Simulation summary

crystal; symmetry; method; result
CrV; Pm-3m, #221; DFT-LDA; volume 11.6 Å³ per atom
Ca2La2Ru; P4/mmm; DFT (PBEsol); energy of formation -0.08 eV per atom
Cl6K2S; Fm-3m, #225; WC; volume 25.2 Å³ per atom
MgPdRhY; F-43m, #216; DFT (PBEsol); energy of formation -0.70 eV per atom